Computed values

Crystal & Space group & Method & Enthalpy of formation [eV per atom] \\
\hline
monoclinic PbCuF$_{4}$ & C2/m & GGA-PBEsol & -1.88 \\